DFT results

Crystal; Case; Method; Remark; d_min(Ru_molecule–Si_surface) [Å]; d_min(C_molecule–Ti_surface) [Å]; d_min(C_molecule–Si_surface) [Å]; max. Δd/d_0 of the molecule's Ru-C bonds on adsorption [%]; net Bader charge of the adsorbed molecule [e]
clean TiSi₂(001) with the C54 structure; (2,4-dimethylpentadienyl)(ethylcyclopentadienyl)ruthenium adsorbed, 1.57 nm² supercell; r2SCAN+rVV10; "the adsorbed molecule has a nearly broken bond; the slab has a lower form"; 2.35; 2.20; 2.02; 111; -1.52